Task: estimate the r2SCAN result for Al(Si)-B(C) in 4H-SiC (lowest-energy configuration for each charge state) (remark: not checked against measurements).
Answer: relaxation volume (charge -1, Fermi level at the valence band top) 8.3 Å³, relaxation volume (charge -1, Fermi level at the conduction band bottom) 8.0 Å³, slope of the formation energy with tensile biaxial strain in the (001) plane (charge -1, Fermi level at the valence band top) -155 meV/%, slope of the formation energy with tensile strain under uniaxial stress along [100] (charge -1, Fermi level at the valence band top, minimum over orientations) -105 meV/% and slope of the formation energy with tensile strain under uniaxial stress along [100] (charge -1, Fermi level at the valence band top, maximum over orientations) -41 meV/%